Formula; Space group; Case; Theory; Remark; Result
AuCu2SiS4; I-42m; (100) surface, 13.4 Å film; HSE06; doubtful: it includes the strain energy of another functional's geometry; surface energy per unit area 0.4 J/m^2
LaZnF5; C2/c; neutral Zn interstitial, 28-atom cell; DD-r2SCANH; -; "calculated largest energy gap near the Fermi level 6.745 eV; calculated ε(lowest unoccupied) − ε(highest occupied) 6.745 eV"